Calculated properties

Ni2CoSiGe5 (Imm2); MACE-MPA-0 (machine-learned potential); bulk modulus K 126 GPa
Pb5S4Se (Immm); PET-OMAD-S (machine-learned potential); bulk modulus K 52 GPa
Zn2Cd2SeTe3 (Pmm2); DFT-PBE; bulk modulus K 41 GPa
GaInO3 (R3m); MACE-MPA-0 (machine-learned potential); bulk modulus K 158 GPa
NiMgF4 (Cmmm); DFT-PBE; bulk modulus K 98 GPa
MoTiC (P3m1); SevenNet-0 (machine-learned potential); bulk modulus K 202 GPa
Al4PAs3 (I-42m); DFT-PBEsol; bulk modulus K 76 GPa
InScN2 (C2/m); MACE-MPA-0 (machine-learned potential); bulk modulus K 172 GPa